Relaxed structures from a DFT study of the reaction AsH3(g) → AsH2* + H* (dissociative adsorption) at two atoms of one trimer (bare As and bare As) on clean InAs(111)B-2×2

They can include metastable forms and reference structures, such as a clean host or a free molecule. Learned potentials proposed many of the starting structures, and made any amorphous part.

A slab (As49H21In36), relaxed in r2SCAN+rVV10 with the first 45 atoms held:
106
Lattice="14.8993 0 0 7.4496 12.9031 0 0 0 30" pbc="T T F"
H 3.526 0.086 6
H 5.761 1.204 6
H 13.061 3.011 6
H 10.976 4.388 6
H 13.211 5.505 6
H 5.611 7.312 6
H 18.425 8.689 6
H 5.761 9.806 6
H 13.061 11.613 6
As 4.966 0 6.51
As 12.416 4.301 6.51
As 4.966 8.602 6.51
H 12.416 0 7.4
H 1.242 2.151 7.4
H 8.691 2.151 7.4
H 4.966 4.301 7.4
H 8.691 6.452 7.4
H 16.141 6.452 7.4
H 12.416 8.602 7.4
H 8.691 10.753 7.4
H 16.141 10.753 7.4
In 4.966 0 9.15
In 12.416 0 9.15
In 1.242 2.151 9.15
In 8.691 2.151 9.15
In 4.966 4.301 9.15
In 12.416 4.301 9.15
In 8.691 6.452 9.15
In 16.141 6.452 9.15
In 4.966 8.602 9.15
In 12.416 8.602 9.15
In 8.691 10.753 9.15
In 16.141 10.753 9.15
As 0 0 10.028
As 7.45 0 10.028
As 3.725 2.151 10.028
As 11.175 2.151 10.028
As 7.45 4.301 10.028
As 14.899 4.301 10.028
As 3.725 6.452 10.028
As 11.175 6.452 10.028
As 7.45 8.602 10.028
As 14.899 8.602 10.028
As 11.175 10.753 10.028
As 18.624 10.753 10.028
In 7.357 4.311 12.63
In 14.813 8.601 12.627
In 22.259 12.901 12.626
In 11.239 2.104 12.657
In 3.791 2.2 12.658
In 14.878 4.301 12.703
In 3.801 6.404 12.661
In 11.242 6.503 12.659
In 7.426 8.594 12.708
In 11.239 10.702 12.656
In 18.691 10.804 12.659
In 14.881 12.901 12.703
As 2.477 0 13.178
As 9.925 4.304 13.181
As 17.38 8.602 13.181
As 9.939 0.003 13.603
As 2.487 4.304 13.595
As 9.937 8.602 13.603
As 13.672 2.144 13.661
As 6.226 2.154 13.657
As 6.223 6.447 13.696
As 13.675 6.456 13.666
As 13.67 10.747 13.66
As 6.224 10.755 13.665
In 2.482 0 15.712
In 9.932 4.309 15.715
In 17.388 8.604 15.715
In 10.143 0.011 16.297
In 13.552 1.96 16.337
In 6.106 2.322 16.331
In 2.683 4.299 16.285
In 13.561 6.638 16.345
In 10.147 8.606 16.296
In 13.547 10.565 16.336
In 21.002 10.94 16.342
In 6.104 6.269 16.395
As 1.305 2.037 16.88
As 8.76 2.273 16.895
As 12.297 4.297 16.873
As 8.767 6.347 16.9
As 16.216 6.569 16.896
As 19.735 8.611 16.906
As 16.198 10.651 16.864
As 8.758 10.865 16.885
As 12.285 12.898 16.887
As 12.398 0 17.616
As 4.934 4.271 17.601
As 12.402 8.601 17.617
As 11.412 4.288 19.149
As 16.635 9.879 19.141
As 3.925 0.002 19.157
As 1.769 1.252 19.152
As 9.236 3.069 19.164
As 9.275 5.563 19.164
As 16.668 7.383 19.165
As 18.806 8.662 19.167
As 9.217 11.659 19.155
As 5.987 6.076 20.524
H 6.468 4.697 20.934
H 4.561 5.783 20.946
H 6.341 6.683 21.872

A slab (As49H21In36), relaxed in r2SCAN+rVV10 with the first 45 atoms held:
106
Lattice="14.8993 0 0 7.4496 12.9031 0 0 0 30" pbc="T T F"
H 3.526 0.086 6
H 5.761 1.204 6
H 13.061 3.011 6
H 10.976 4.388 6
H 13.211 5.505 6
H 5.611 7.312 6
H 18.425 8.689 6
H 5.761 9.806 6
H 13.061 11.613 6
As 4.966 0 6.51
As 12.416 4.301 6.51
As 4.966 8.602 6.51
H 12.416 0 7.4
H 1.242 2.151 7.4
H 8.691 2.151 7.4
H 4.966 4.301 7.4
H 8.691 6.452 7.4
H 16.141 6.452 7.4
H 12.416 8.602 7.4
H 8.691 10.753 7.4
H 16.141 10.753 7.4
In 4.966 0 9.15
In 12.416 0 9.15
In 1.242 2.151 9.15
In 8.691 2.151 9.15
In 4.966 4.301 9.15
In 12.416 4.301 9.15
In 8.691 6.452 9.15
In 16.141 6.452 9.15
In 4.966 8.602 9.15
In 12.416 8.602 9.15
In 8.691 10.753 9.15
In 16.141 10.753 9.15
As 0 0 10.028
As 7.45 0 10.028
As 3.725 2.151 10.028
As 11.175 2.151 10.028
As 7.45 4.301 10.028
As 14.899 4.301 10.028
As 3.725 6.452 10.028
As 11.175 6.452 10.028
As 7.45 8.602 10.028
As 14.899 8.602 10.028
As 11.175 10.753 10.028
As 18.624 10.753 10.028
In 7.359 4.309 12.629
In 14.813 8.602 12.628
In 22.259 12.902 12.627
In 11.239 2.104 12.658
In 3.791 2.2 12.658
In 14.878 4.301 12.704
In 3.798 6.405 12.66
In 11.242 6.503 12.659
In 7.428 8.596 12.707
In 11.238 10.702 12.657
In 18.691 10.804 12.659
In 14.881 12.902 12.703
As 2.477 0 13.179
As 9.926 4.304 13.183
As 17.38 8.602 13.184
As 9.938 0.002 13.602
As 2.488 4.304 13.596
As 9.937 8.602 13.605
As 13.672 2.144 13.662
As 6.226 2.155 13.658
As 6.223 6.448 13.687
As 13.675 6.457 13.666
As 13.67 10.747 13.661
As 6.224 10.755 13.666
In 2.482 0.001 15.713
In 9.931 4.31 15.718
In 17.387 8.605 15.719
In 10.142 0.009 16.296
In 13.55 1.961 16.339
In 6.106 2.324 16.332
In 2.685 4.298 16.287
In 13.559 6.639 16.345
In 10.144 8.603 16.299
In 13.544 10.566 16.337
In 21.003 10.94 16.343
In 6.101 6.266 16.38
As 1.304 2.039 16.881
As 8.759 2.271 16.892
As 12.295 4.298 16.876
As 8.76 6.345 16.902
As 16.214 6.568 16.894
As 19.738 8.608 16.903
As 16.196 10.651 16.866
As 8.758 10.866 16.886
As 12.285 12.9 16.888
As 12.397 0 17.616
As 4.937 4.276 17.603
As 12.4 8.6 17.617
As 16.638 9.876 19.143
As 3.925 0.005 19.158
As 1.768 1.253 19.152
As 9.233 3.064 19.163
As 11.406 4.288 19.151
As 9.263 5.558 19.165
As 16.666 7.379 19.163
As 18.807 8.653 19.164
As 9.218 11.661 19.157
As 5.979 6.093 20.559
H 6.445 4.732 21.038
H 4.558 5.847 21.028
H 6.366 6.765 21.866

A slab (As49H21In36), relaxed in r2SCAN+rVV10 with the first 45 atoms held:
106
Lattice="14.8993 0 0 7.4496 12.9031 0 0 0 30" pbc="T T F"
H 3.526 0.086 6
H 5.761 1.204 6
H 13.061 3.011 6
H 10.976 4.388 6
H 13.211 5.505 6
H 5.611 7.312 6
H 18.425 8.689 6
H 5.761 9.806 6
H 13.061 11.613 6
As 4.966 0 6.51
As 12.416 4.301 6.51
As 4.966 8.602 6.51
H 12.416 0 7.4
H 1.242 2.151 7.4
H 8.691 2.151 7.4
H 4.966 4.301 7.4
H 8.691 6.452 7.4
H 16.141 6.452 7.4
H 12.416 8.602 7.4
H 8.691 10.753 7.4
H 16.141 10.753 7.4
In 4.966 0 9.15
In 12.416 0 9.15
In 1.242 2.151 9.15
In 8.691 2.151 9.15
In 4.966 4.301 9.15
In 12.416 4.301 9.15
In 8.691 6.452 9.15
In 16.141 6.452 9.15
In 4.966 8.602 9.15
In 12.416 8.602 9.15
In 8.691 10.753 9.15
In 16.141 10.753 9.15
As 0 0 10.028
As 7.45 0 10.028
As 3.725 2.151 10.028
As 11.175 2.151 10.028
As 7.45 4.301 10.028
As 14.899 4.301 10.028
As 3.725 6.452 10.028
As 11.175 6.452 10.028
As 7.45 8.602 10.028
As 14.899 8.602 10.028
As 11.175 10.753 10.028
As 18.624 10.753 10.028
In 14.81 0.003 12.627
In 7.363 4.303 12.627
In 14.809 8.595 12.629
In 7.432 0.003 12.704
In 11.241 2.101 12.659
In 3.79 2.202 12.657
In 14.877 4.307 12.708
In 3.792 6.402 12.659
In 11.249 6.499 12.659
In 7.428 8.603 12.703
In 11.24 10.705 12.658
In 18.688 10.801 12.658
As 2.477 0.002 13.178
As 9.93 4.302 13.184
As 17.376 8.601 13.184
As 9.939 -0.001 13.604
As 2.488 4.301 13.604
As 9.937 8.6 13.594
As 13.673 2.148 13.667
As 6.222 2.157 13.662
As 6.225 6.447 13.666
As 13.673 6.455 13.688
As 13.676 10.749 13.658
As 6.223 10.76 13.661
In 2.482 0.005 15.712
In 9.939 4.302 15.719
In 17.383 8.6 15.719
In 13.553 1.966 16.345
In 6.099 2.339 16.338
In 2.697 4.301 16.298
In 6.109 6.267 16.345
In 10.134 8.607 16.284
In 13.555 10.581 16.332
In 21.002 10.944 16.337
In 17.593 12.899 16.299
In 13.553 6.636 16.381
As 4.836 0.006 16.888
As 1.309 2.041 16.888
As 8.751 2.257 16.87
As 12.287 4.297 16.907
As 8.765 6.339 16.894
As 16.213 6.56 16.897
As 19.747 8.608 16.876
As 16.208 10.636 16.894
As 8.756 10.869 16.879
As 12.399 0.001 17.618
As 4.952 4.303 17.618
As 12.386 8.627 17.599
As 9.188 3.034 19.148
As 1.769 1.245 19.157
As 11.358 4.256 19.17
As 9.217 5.53 19.163
As 16.717 7.344 19.162
As 18.858 8.617 19.152
As 16.683 9.839 19.162
As 9.219 11.652 19.151
As 11.376 12.901 19.158
As 13.426 6.879 20.567
H 13.885 8.273 20.95
H 11.995 7.16 20.981
H 13.784 6.309 21.93

A slab (As49H21In36), relaxed in r2SCAN+rVV10 with the first 45 atoms held:
106
Lattice="14.8993 0 0 7.4496 12.9031 0 0 0 30" pbc="T T F"
H 3.526 0.086 6
H 5.761 1.204 6
H 13.061 3.011 6
H 10.976 4.388 6
H 13.211 5.505 6
H 5.611 7.312 6
H 18.425 8.689 6
H 5.761 9.806 6
H 13.061 11.613 6
As 4.966 0 6.51
As 12.416 4.301 6.51
As 4.966 8.602 6.51
H 12.416 0 7.4
H 1.242 2.151 7.4
H 8.691 2.151 7.4
H 4.966 4.301 7.4
H 8.691 6.452 7.4
H 16.141 6.452 7.4
H 12.416 8.602 7.4
H 8.691 10.753 7.4
H 16.141 10.753 7.4
In 4.966 0 9.15
In 12.416 0 9.15
In 1.242 2.151 9.15
In 8.691 2.151 9.15
In 4.966 4.301 9.15
In 12.416 4.301 9.15
In 8.691 6.452 9.15
In 16.141 6.452 9.15
In 4.966 8.602 9.15
In 12.416 8.602 9.15
In 8.691 10.753 9.15
In 16.141 10.753 9.15
As 0 0 10.028
As 7.45 0 10.028
As 3.725 2.151 10.028
As 11.175 2.151 10.028
As 7.45 4.301 10.028
As 14.899 4.301 10.028
As 3.725 6.452 10.028
As 11.175 6.452 10.028
As 7.45 8.602 10.028
As 14.899 8.602 10.028
As 11.175 10.753 10.028
As 18.624 10.753 10.028
In 14.8 0.003 12.628
In 7.369 4.311 12.634
In 14.797 8.587 12.633
In 11.252 10.73 12.643
In 7.425 0.002 12.697
In 11.226 2.125 12.666
In 3.788 2.208 12.656
In 14.886 4.311 12.711
In 3.81 6.401 12.663
In 11.235 6.485 12.662
In 7.43 8.59 12.697
In 18.686 10.781 12.65
As 2.469 0.012 13.174
As 17.367 8.586 13.183
As 9.916 4.307 13.297
As 9.952 8.625 13.528
As 2.494 4.307 13.611
As 6.221 10.745 13.645
As 17.392 12.892 13.558
As 6.221 2.157 13.654
As 13.664 2.158 13.666
As 6.234 6.446 13.699
As 13.657 6.442 13.703
As 13.678 10.751 13.654
In 2.469 0.015 15.707
In 17.357 8.571 15.718
In 9.918 4.324 15.848
In 10.127 8.633 16.197
In 17.593 12.824 16.23
In 13.562 1.904 16.335
In 6.087 2.306 16.329
In 2.706 4.304 16.306
In 13.527 10.543 16.325
In 21.009 10.883 16.315
In 6.136 6.266 16.401
In 13.509 6.644 16.398
As 1.305 2.048 16.896
As 8.744 2.142 16.853
As 16.181 6.538 16.901
As 19.711 8.578 16.894
As 16.184 10.613 16.876
As 8.753 10.872 16.86
As 12.271 12.887 16.878
As 12.302 4.247 17.04
As 8.779 6.463 16.953
As 4.962 4.274 17.626
As 12.335 8.62 17.617
As 19.842 12.844 17.564
As 10.822 4.434 19.034
As 9.206 11.638 19.137
As 11.363 12.884 19.148
As 1.76 1.233 19.158
As 9.019 2.717 19.21
As 9.632 6.446 19.233
As 16.655 7.348 19.164
As 18.806 8.607 19.165
As 16.644 9.845 19.152
As 10.027 0.626 20.096
H 11.613 4.256 20.312
H 11.344 1.279 20.468
H 9.426 0.946 21.463

A slab (As49H21In36), relaxed in r2SCAN+rVV10 with the first 45 atoms held:
106
Lattice="14.8993 0 0 7.4496 12.9031 0 0 0 30" pbc="T T F"
H 3.526 0.086 6
H 5.761 1.204 6
H 13.061 3.011 6
H 10.976 4.388 6
H 13.211 5.505 6
H 5.611 7.312 6
H 18.425 8.689 6
H 5.761 9.806 6
H 13.061 11.613 6
As 4.966 0 6.51
As 12.416 4.301 6.51
As 4.966 8.602 6.51
H 12.416 0 7.4
H 1.242 2.151 7.4
H 8.691 2.151 7.4
H 4.966 4.301 7.4
H 8.691 6.452 7.4
H 16.141 6.452 7.4
H 12.416 8.602 7.4
H 8.691 10.753 7.4
H 16.141 10.753 7.4
In 4.966 0 9.15
In 12.416 0 9.15
In 1.242 2.151 9.15
In 8.691 2.151 9.15
In 4.966 4.301 9.15
In 12.416 4.301 9.15
In 8.691 6.452 9.15
In 16.141 6.452 9.15
In 4.966 8.602 9.15
In 12.416 8.602 9.15
In 8.691 10.753 9.15
In 16.141 10.753 9.15
As 0 0 10.028
As 7.45 0 10.028
As 3.725 2.151 10.028
As 11.175 2.151 10.028
As 7.45 4.301 10.028
As 14.899 4.301 10.028
As 3.725 6.452 10.028
As 11.175 6.452 10.028
As 7.45 8.602 10.028
As 14.899 8.602 10.028
As 11.175 10.753 10.028
As 18.624 10.753 10.028
In 7.378 4.297 12.632
In 3.76 6.408 12.643
In 14.803 8.609 12.626
In 22.279 12.898 12.621
In 7.419 -0.001 12.711
In 11.224 2.125 12.666
In 3.81 2.205 12.664
In 14.881 4.306 12.698
In 11.228 6.5 12.665
In 7.441 8.598 12.697
In 11.23 10.688 12.664
In 18.693 10.813 12.658
As 2.494 0.002 13.185
As 17.369 8.617 13.175
As 9.926 4.314 13.298
As 9.932 0.012 13.605
As 13.677 2.139 13.623
As 2.484 4.298 13.592
As 6.195 6.448 13.593
As 9.933 8.592 13.639
As 6.234 10.753 13.647
As 6.243 2.16 13.702
As 13.671 6.458 13.656
As 13.663 10.747 13.673
In 2.524 0.008 15.72
In 17.377 8.625 15.708
In 9.922 4.327 15.849
In 6.077 6.299 16.245
In 13.622 1.926 16.28
In 2.724 4.312 16.28
In 13.584 6.636 16.331
In 21.045 10.906 16.317
In 17.641 12.864 16.291
In 6.117 2.376 16.396
In 10.127 8.574 16.361
In 13.543 10.561 16.353
As 4.87 0.011 16.913
As 1.345 2.046 16.88
As 12.396 4.255 16.867
As 16.229 6.571 16.875
As 19.729 8.615 16.871
As 16.2 10.649 16.899
As 8.79 10.876 16.891
As 8.795 2.221 17.033
As 8.639 6.384 16.952
As 4.965 4.365 17.616
As 12.418 8.58 17.629
As 19.903 12.881 17.568
As 9.373 3.596 19.034
As 16.687 7.355 19.148
As 18.842 8.604 19.147
As 3.933 0.007 19.174
As 1.78 1.266 19.157
As 11.752 4.308 19.222
As 8.227 5.635 19.233
As 16.68 9.849 19.162
As 9.219 11.674 19.164
As 13.051 2.384 20.106
H 9.127 2.823 20.31
H 11.824 1.562 20.45
H 13.055 3.047 21.481

A slab (As49H21In36), relaxed in r2SCAN+rVV10 with the first 45 atoms held:
106
Lattice="14.8993 0 0 7.4496 12.9031 0 0 0 30" pbc="T T F"
H 3.526 0.086 6
H 5.761 1.204 6
H 13.061 3.011 6
H 10.976 4.388 6
H 13.211 5.505 6
H 5.611 7.312 6
H 18.425 8.689 6
H 5.761 9.806 6
H 13.061 11.613 6
As 4.966 0 6.51
As 12.416 4.301 6.51
As 4.966 8.602 6.51
H 12.416 0 7.4
H 1.242 2.151 7.4
H 8.691 2.151 7.4
H 4.966 4.301 7.4
H 8.691 6.452 7.4
H 16.141 6.452 7.4
H 12.416 8.602 7.4
H 8.691 10.753 7.4
H 16.141 10.753 7.4
In 4.966 0 9.15
In 12.416 0 9.15
In 1.242 2.151 9.15
In 8.691 2.151 9.15
In 4.966 4.301 9.15
In 12.416 4.301 9.15
In 8.691 6.452 9.15
In 16.141 6.452 9.15
In 4.966 8.602 9.15
In 12.416 8.602 9.15
In 8.691 10.753 9.15
In 16.141 10.753 9.15
As 0 0 10.028
As 7.45 0 10.028
As 3.725 2.151 10.028
As 11.175 2.151 10.028
As 7.45 4.301 10.028
As 14.899 4.301 10.028
As 3.725 6.452 10.028
As 11.175 6.452 10.028
As 7.45 8.602 10.028
As 14.899 8.602 10.028
As 11.175 10.753 10.028
As 18.624 10.753 10.028
In 14.799 0.004 12.629
In 7.372 4.311 12.635
In 14.796 8.587 12.632
In 11.252 10.732 12.642
In 7.424 0.002 12.696
In 11.229 2.128 12.666
In 3.788 2.208 12.656
In 14.884 4.309 12.712
In 3.809 6.399 12.663
In 11.236 6.484 12.662
In 7.429 8.59 12.697
In 18.687 10.781 12.65
As 2.468 0.013 13.175
As 17.368 8.586 13.179
As 9.917 4.309 13.302
As 9.952 8.626 13.524
As 2.493 4.305 13.611
As 6.221 10.745 13.648
As 17.392 12.894 13.554
As 6.222 2.158 13.654
As 13.663 2.157 13.675
As 6.234 6.446 13.697
As 13.658 6.442 13.701
As 13.679 10.752 13.652
In 2.466 0.015 15.708
In 17.358 8.567 15.714
In 9.931 4.326 15.855
In 10.125 8.631 16.192
In 17.602 12.815 16.222
In 13.55 1.912 16.35
In 6.091 2.305 16.33
In 2.705 4.297 16.307
In 13.523 10.545 16.321
In 21.008 10.888 16.319
In 6.131 6.267 16.398
In 13.507 6.64 16.396
As 1.3 2.044 16.9
As 8.752 2.138 16.853
As 16.182 6.534 16.896
As 19.711 8.579 16.891
As 16.182 10.607 16.872
As 8.753 10.871 16.862
As 12.27 12.889 16.878
As 8.773 6.464 16.953
As 12.306 4.256 17.06
As 4.963 4.274 17.624
As 12.333 8.62 17.611
As 19.836 12.843 17.579
As 10.791 4.475 19.046
As 16.639 9.829 19.147
As 9.21 11.634 19.139
As 11.366 12.883 19.149
As 1.761 1.229 19.162
As 8.978 2.772 19.199
As 9.639 6.509 19.228
As 16.66 7.336 19.159
As 18.807 8.6 19.161
H 16.825 12.774 19.45
As 10.205 0.881 20.225
H 11.573 4.284 20.328
H 9.184 0.896 21.362
